GaBiTe (space group Pnma) was studied in r2SCAN+rVV10, where its bulk modulus equals 29 GPa. Within DFT-r2SCAN, GaCo3Fe2 (space group P-3m1) is found to have a bulk modulus of 206 GPa. Within DFT-r2SCAN, TlZnF3 (space group P63/mmc) is found to have a bulk modulus of 73 GPa. Fe2Co5Ge (space group Pbam) was studied in DFT-r2SCAN, where its bulk modulus equals 187 GPa. Within r2SCAN+rVV10, Ca4Ag3Zn (space group Pmm2) is found to have a bulk modulus of 39 GPa. RuKP (space group P4/nmm) was studied in r2SCAN+rVV10, where its bulk modulus equals 22 GPa. Within DFT-r2SCAN, IrGe (space group Pnma) is found to have a bulk modulus of 185 GPa. Within DFT-r2SCAN, MoVO2 (space group R-3m) is found to have a bulk modulus of 184 GPa. Within DFT-r2SCAN, RhTbAs (space group Pnma) is found to have a bulk modulus of 137 GPa. Zn3CdSr2 (space group Cm) was studied in DFT-r2SCAN, where its bulk modulus equals 38 GPa. Within DFT-r2SCAN, AlInAu2O4 (space group P-3m1) is found to have a bulk modulus of 161 GPa. Ga3Co2Sc (space group P6/mmm) was studied in DFT-PBEsol, where its bulk modulus equals 141 GPa. AlGa7As8 (space group F-43m) was studied in DFT-r2SCAN, where its bulk modulus equals 73 GPa. Ga15AgCu32Sc16 (space group Im-3m) was studied in DFT-r2SCAN, where its bulk modulus equals 119 GPa. Within r2SCAN+U, V2NaO4 (space group C2/c) is found to have a bulk modulus of 83 GPa. Within r2SCAN+rVV10, Cd2Ge2As3N (space group C2) is found to have a bulk modulus of 77 GPa. Ti3VC4 (space group Cmmm) was studied in DFT-r2SCAN, where its bulk modulus equals 278 GPa. CdSrO2 (space group Pnma) was studied in DFT-r2SCAN, where its bulk modulus equals 105 GPa. SrAg6Si2 (space group P4/mmm) was studied in r2SCAN+rVV10, where its bulk modulus equals 92 GPa. Within r2SCAN+rVV10, Cd2Y13 (space group P-1) is found to have a bulk modulus of 44 GPa. Within r2SCAN+U, UCrO4 (space group Pbcn) is found to have a bulk modulus of 194 GPa. Within DFT-r2SCAN, GdV2O4 (space group I41/amd) is found to have a bulk modulus of 178 GPa. NASICON-type CsHf2P3O12 was studied in DFT-r2SCAN, where its bulk modulus equals 119 GPa. Within r2SCAN+rVV10, In15NiSe16S8 (space group Cm) is found to have a bulk modulus of 20 GPa.